Calculated properties

- Al2B2N3As [Pmm2, #25]: PBE+D3(BJ) average electron effective mass 0.31 mₑ
- ordered In1.5Ga0.5O3 [R3, #146]: GLLB-SC average electron effective mass 0.24 mₑ
- K2PdCl4 (potassium tetrachloropalladate(II)) [P4/mmm, #123], (100) plane strained biaxially by +3.6%, remaining dimensions unchanged: DFT (r2SCAN) average electron effective mass 1.17 mₑ
- FeTaO4 (iron(III) tantalate) [F222, #22]: DFT-PBEsol (remark: doubtful) average electron effective mass 8.15 mₑ